First-principles data

ordered Sr0.5Ca0.5Se2 (space group C2) was studied in DFT (r2SCAN), where its E_mix (ref. SrSe2 and CaSe2, both C2/c) equals 2.489 meV per atom.
rhombohedral Al4C3 (space group R-3m) (-1% uniaxial strain along [1-100]) was studied in DSH, where its theoretical Eg (direct) equals 3.056 eV.
Within MACE-MPA-0+D3(BJ) (machine-learned potential), PtN2O2 (space group R-3m) is found to have a K0 of 52 GPa.
Ti3Mn (space group Immm) was studied in DFT (PBEsol), where its isotropic aggregate VS equals 3.454 km s⁻¹ and its Debye temperature from elastic constants equals 469.0 K.
Pt2Ta5 (space group I4/mmm) was studied in HISS, where its atomic volume equals 17.2 A^3/atom.
Within OFR2, CuNbAl2 (space group P4/mmm) is found to have an atomic volume of 14.6 A^3/atom.
Within HISS+SOC, Ga4Te3Se (space group P3m1) (+1.5% shear strain between [0001] and [11-20]) is found to have a theoretical band gap Eg of 1.24 eV.
YLiSSe (space group R3m) was studied in MACE-MPA-0 (machine-learned potential), where its frequency of the lowest Γ-point optical mode (negative values denote imaginary frequencies) equals 124.2 cm-1.
Within SOGGA, MnCd2Te3 (space group P63mc) (remark: not the ground state) is found to have a theoretical band gap Eg of 0.36 eV.
Within N12, ordered Mg0.5Zn0.5SiSb1.5P0.5 (space group P1) is found to have an atomic volume of 25.5 A^3/atom.
ordered Mo0.5W0.5Se3 (space group P4/n) was studied in hybrid DFT (HSE06), where its ρ_calc equals 5.026 g/cm³, its nearest-neighbor distance averaged over all atoms equals 2.336 angstrom, its cell parameter a equals 6.136 angstrom, its c equals 13.23 angstrom and its average distance from the Se site to its first coordination shell equals 2.410 angstrom.
Mg4Hg2SeTe5 (space group P3m1) (+0.8% uniaxial strain along [11-20]) was studied in DFT (PBEsol), where its atomic volume equals 32.8 A^3/atom.
GaIn2Se3 (space group C2/m) was studied in DFT (LDA), where its atomic volume equals 26.0 A^3/atom.
GeSbS3 (space group R3m) was studied in hybrid DFT (HSE06) (remark: doubtful: it includes the strain energy of another functional's geometry), where its formation energy from the elements equals -0.05 eV per atom.
BaCuAs (space group P-6m2) was studied in hybrid DFT (HSE06), where its theoretical Eg (direct) equals 1.321 eV, its Voigt–Reuss–Hill shear modulus equals 36.61 GPa, its Hill-averaged Young's modulus equals 89.47 GPa, its C11 equals 116.8 GPa, its C12 equals 32.31 GPa and its C13 equals 21.75 GPa.
InAuNi2 (space group P4/mmm) (on the lattice of Pd2AuIn) was studied in rev-vdW-DF2, where its average DOS within approximately ±0.2 eV of the Fermi level equals 0.444 states/eV per atom and its maximum site-projected spin moment equals 0.000 μB.